{"compound": "bare Ru(0001)", "system": "reaction C5H14NSi* → CH2* + C4H12NSi* at a full inhibitor layer of (dimethylamino)trimethylsilane (bound by SiMe3(NMe2) → SiC5H14N* + ½ H2; 1.9 per nm²), 1.57 nm² cell", "method": "RPBE//r2SCAN+rVV10", "remark": "r2SCAN+rVV10 missed its lab check on layers' densities and losses; the products may lie far above their lowest places", "reaction energy (to the adsorbed products) [eV]": 0.09}
{"compound": "disordered RuO2 layer on Ru(0001), with 3.8 OH per nm² (a model of ruthenium's native oxide)", "system": "reaction Ti(NMe2)4 → Ti(NMe2)3* + NMe2* (Ti(NMe2)4 = tetrakis(dimethylamido)titanium), A = 1.57 nm² per cell", "method": "rev-vdW-DF2//r2SCAN+rVV10", "remark": "not checked against measurements; its electronic state is in doubt; one patch of a glass that a learned potential made; other bonds change too", "reaction energy (from the separated reactants to the adsorbed products, with the surface annealed) [eV]": -1.98}
{"compound": "bare Co(0001) surface", "system": "reaction [C4H9O3P]H* + MoCl5 → [C4H9O3P]MoCl4* + HCl at a full inhibitor layer of butylphosphonic acid (bound by BuPO3H2 → PC4H10O3* + ½ H2; 5.4 per nm²), less one molecule per cell,, A = 1.47 nm² per cell", "method": "rev-vdW-DF2//r2SCAN+rVV10", "remark": "not checked against measurements; its electronic state is in doubt", "reaction energy (from the separated reactants to the adsorbed products) [eV]": -0.47}
{"compound": "4H-SiC(0001), with one OH on each top Si atom", "system": "reaction O-H* + HfCp(NMe2)3 → O-Hf(NMe2)3* + CpH (HfCp(NMe2)3 = (cyclopentadienyl)tris(dimethylamido)hafnium), 0.98 nm² cell", "method": "ωB97M-V//r2SCAN+rVV10", "remark": "not checked against measurements; on the hexagonally stacked one of this polytype's two terraces; other bonds change too", "reaction energy (from the separated reactants to the separated products) [eV]": -1.22}
{"compound": "β-Si3N4(0001) surface with 6.0 Cl atoms and 6.0 NH groups per nm²", "system": "reaction N-H* + RuCp2 → N-Ru(C5H5)* + CpH (RuCp2 = bis(cyclopentadienyl)ruthenium), A = 1.50 nm² per cell", "method": "r2SCAN+rVV10", "remark": "not checked against measurements", "reaction energy (from the separated reactants to the separated products) [eV]": 3.15}
{"compound": "bare W(110) surface", "system": "reaction Mo(cht)(CO)3 → Mo(cht)(CO)2* + CO* (Mo(cht)(CO)3 = tricarbonyl(cycloheptatriene)molybdenum) at a full inhibitor layer of butanal (bound by butanal → C4H7O* + ½ H2; 4.0 per nm²), A = 1.48 nm² per cell", "method": "r2SCAN+rVV10", "remark": "not checked against measurements; the inhibitors move aside, over an unknown barrier", "reaction energy (from the separated reactants to the adsorbed products) [eV]": -0.29}
{"compound": "bare TiN(100)", "system": "reaction TiI4 → TiI3* + I* at a full inhibitor layer of aniline (bound by aniline → C6H6N* + ½ H2; 4.5 per nm²), 1.78 nm² cell", "method": "optB88-vdW//r2SCAN+rVV10", "remark": "not checked against measurements", "reaction energy (from the separated reactants to the adsorbed products) [eV]": 0.58}
{"compound": "amorphous HfO2 with 6.7 OH per nm²", "system": "reaction Hf(NMe2)4 → HfC8H24N4(H)* (in which the surface's O-H bond parts, with what it took from the surface in brackets; Hf(NMe2)4 = tetrakis(dimethylamido)hafnium) at a full inhibitor layer of (3-aminopropyl)triethoxysilane (bound by APTES + H* → SiC7H18NO2* + C2H6O; 1.7 per nm²), less one molecule per cell,, 1.19 nm² cell", "method": "optB88-vdW//r2SCAN+rVV10", "remark": "not checked against measurements; one patch of a glass that a learned potential made; the reference layer relaxed to a lower form", "reaction energy (from the separated reactants to the adsorbed products) [eV]": -2.51}
{"compound": "Mo(110) with a (2×1) overlayer of 0.5 ML O in threefold hollow sites", "system": "reaction C4H9S* → C4H9* + S* at a full inhibitor layer of butanethiol (bound by BuSH → C4H9S* + ½ H2; 5.0 per nm²), A = 1.82 nm² per cell", "method": "optB88-vdW//r2SCAN+rVV10", "remark": "r2SCAN+rVV10 missed its lab check on layers' densities and losses; the products may lie far above their lowest places", "reaction energy (to the adsorbed products) [eV]": 0.47}
{"compound": "α-cristobalite SiO2(101) at a coverage of 4.9 Cl nm⁻²", "system": "reaction MoOCl4 → MoOCl3* + Cl* (opening one of the surface's Si-O bonds), A = 1.63 nm² per cell", "method": "r2SCAN+rVV10", "remark": "not checked against measurements", "reaction energy (from the separated reactants to the adsorbed products) [eV]": 1.45}
{"compound": "hydroxylated wz-ZnO(0001) slab with a bridging OH surface density of 5.6 nm⁻²", "system": "reaction Ru(dmbd)(CO)3 → Ru(dmbd)(CO)2* + CO (Ru(dmbd)(CO)3 = tricarbonyl(2,3-dimethylbutadiene)ruthenium), A = 1.08 nm² per cell", "method": "optB88-vdW//r2SCAN+rVV10", "remark": "not checked against measurements; the polar slab has an unscreened field", "reaction energy (from the separated reactants to the adsorbed products) [eV]": -0.08, "reaction energy (from the separated reactants to the separated products) [eV]": 0.19, "desorption energy of the gaseous product [eV]": 0.27}
{"compound": "Si0.5Ge0.5(100) terminated with OH on the Si atom and H on the Ge atom of every dimer, on alternate sides of the row", "system": "reaction Ge-H* + RuO4 → Ge-(RuO4·H)*, A = 1.22 nm² per cell", "method": "r2SCAN+rVV10", "remark": "not checked against measurements; one random arrangement of the alloy", "reaction energy (from the separated reactants to the adsorbed products, with the surface annealed) [eV]": -3.32}
{"compound": "bare Cu(111) surface", "system": "reaction [C6H6N]* + Ru(EtCp)(NC4H4) → EtCp* + [C6H6N]Ru(NC4H4) (Ru(EtCp)(NC4H4) = (ethylcyclopentadienyl)(pyrrolyl)ruthenium) at a full inhibitor layer of aniline (bound by aniline → C6H6N* + ½ H2; 5.4 per nm²), A = 1.48 nm² per cell", "method": "r2SCAN+rVV10", "remark": "not checked against measurements; a surface atom is drawn up, over an unknown barrier", "reaction energy (from the separated reactants to the separated products) [eV]": 4.77}
{"compound": "native oxide of Co metal (wurtzite CoO(0001) model, 5.7 bridging OH groups per nm²)", "system": "reaction MoCl5 → MoCl4* + Cl* at a full inhibitor layer of butylphosphonic acid (bound by BuPO3H2 → PC4H10O3* + H*; 2.8 per nm²), A = 1.40 nm² per cell", "method": "rev-vdW-DF2//r2SCAN+rVV10", "remark": "not checked against measurements; a product has no bond to the surface, and might desorb; other bonds change too; this method nearly closes the oxide's gap", "reaction energy (from the separated reactants to the adsorbed products) [eV]": -1.84}
{"compound": "2×1 reconstruction of Si(100) with one NH2 and one H coadsorbed on each dimer and NH2 at the same end of every dimer in a row", "system": "reaction Si-H* + Ru(dmbd)(CO)3 → Si-Ru(CO)3(dmbd·H)* (Ru(dmbd)(CO)3 = tricarbonyl(2,3-dimethylbutadiene)ruthenium), A = 1.18 nm² per cell", "method": "optB88-vdW//r2SCAN+rVV10", "remark": "not checked against measurements", "reaction energy (from the separated reactants to the adsorbed products) [eV]": -0.21}
{"compound": "amorphous WO3 with 4.1 OH per nm² (a model of tungsten's native oxide), carrying the product of O-H* + Ru(dmbd)(CO)3 → O-Ru(CO)3(dmbd·H)*", "system": "reaction Ru(CO)3(dmbd·H)* + H2 → RuH(CO)3* + dmbd·H2, 1.46 nm² cell", "method": "HSE06-D3(BJ)//r2SCAN+rVV10", "remark": "not checked against measurements; one patch of a glass that a learned potential made", "reaction energy (from the separated reactants to the separated products) [eV]": -0.29}